Simulation summary

Calculations on La_Cu at the (111) extrinsic stacking fault in cubic copper (Fm-3m) with PBEsol on r2SCAN geometries (remark: not checked against measurements) yield a ΔE_seg (site adjacent to the fault plane, nearest position, negative = segregation favored) of -0.140 eV.
With DD-r2SCAN, we obtain for F_N-Li_Ga in hexagonal gallium(III) nitride (energetically preferred configuration in each charge state) (remark: not checked against measurements) a minimum principal component of the elastic dipole tensor, charge state +1, Fermi level at the valence band maximum (positive for expansion) of 3.0 eV, an intermediate principal component of the defect elastic dipole in charge state +1, Fermi energy at the valence-band maximum, positive for a defect that expands the host of 9.0 eV and a P_max(q = +1, EF = E_VBM), largest eigenvalue of the elastic dipole tensor (positive = expansion) of 10.1 eV.